First-principles data

crystal	space group	system	functional	result
Sr₂ZnSbP	P2₁/m	valence-band holes	HSE06 + spin-orbit coupling	peak relaxation-time-normalized power factor at 300 K 3.4 ×10¹⁰ W/(m K² s); peak relaxation-time-normalized power factor at 600 K 8.9 ×10¹⁰ W/(m K² s); peak relaxation-time-normalized power factor at 900 K 15 ×10¹⁰ W/(m K² s)
C₆H₈KN₅O₂	C2/c	-	r2SCAN+rVV10	constant-volume specific heat capacity at 298 K 1.03 J g⁻¹ K⁻¹